Calculated properties

Q: What does PW91 give for HgSnSb2Te5 (space group P3m1) (remark: doubtful: it includes the strain energy of another functional's geometry)?
A: The formation energy is -0.14 eV per atom.

Q: What does PBE give for AlLa<sub>2</sub>O<sub>6</sub>Sc (space group No. 87) (remark: doubtful: it includes the strain energy of another functional's geometry)?
A: The formation energy is -3.34 eV per atom.

Q: What does MACE-MPA-0 (machine-learned potential) give for ordered Mg<sub>0.2</sub>Cd<sub>0.4</sub>Zn<sub>0.4</sub>O (space group No. 12)?
A: The formation energy is -1.54 eV per atom.

Q: What does PET-OMAD-S (machine-learned potential) give for magnesium germanium nitride (MgGeN<sub>2</sub>) (space group No. 160)?
A: The formation energy is -0.49 eV per atom.

Q: What does PBE give for AlNbO<sub>6</sub>Pb<sub>2</sub> (space group No. 38) (remark: doubtful: it includes the strain energy of another functional's geometry)?
A: The formation energy is -2.10 eV per atom.

Task: estimate the LDA result for ordered Na<sub>0.5</sub>Li<sub>2.5</sub>Sb (space group No. 156).
Answer: formation energy -0.63 eV per atom

Task: estimate the PBE result for AuCu<sub>5</sub>Sn<sub>2</sub> (space group No. 38).
Answer: formation energy 0.02 eV per atom

Task: estimate the LDA result for ordered SnSe<sub>0.5</sub>Te<sub>1.5</sub> (space group No. 156) (remark: doubtful: it includes the strain energy of another functional's geometry).
Answer: formation energy -0.07 eV per atom